First-principles data

LDA run on monoclinic AsOF in P2₁/c (remark: doubtful: it includes the strain energy of another functional's geometry) finished: energy relative to the P21 phase = -13.69 meV per atom